First-principles data

With rev-vdW-DF2, we obtain for the conversion of adsorbed Ir(cod) into adsorbed Ir(cyclo[CCH2CH2CHCHCH2CH2CH]) and adsorbed H on Ir(100) (cod: 1,5-cyclooctadiene) (remark: this method missed its lab check) an intrinsic activation energy of the surface step, from the adsorbed reactant of 0.55 eV.

Calculations on the reaction AlH(N(CH3)2)* → AlH* + N(CH3)2* on Al-terminated D023-ZrAl3(110) with optB88-vdW//rev-vdW-DF2 (remark: the same calculation in rev-vdW-DF2 missed its lab check) yield an intrinsic activation energy of the surface step, from the adsorbed reactant of 0.79 eV.